DFT results

DFT (r2SCAN) predicts that Ni4Zn2AlGe (P4/mmm) has a formation energy of -0.34 eV/atom.
hybrid DFT (HSE06) gives YBiW2O9 (C2/c) a theoretical band gap of 5.25 eV.
DFT (r2SCAN) gives NaSc8TaW3C9F6 (Cm) a bulk modulus of 87 GPa.
r2SCANh gives Zn15SnP8N24 (P1) a theoretical band gap with spin-orbit coupling of 2.12 eV, a density of 5.48 g/cm³ and an energy above competing phases of 70 meV/atom.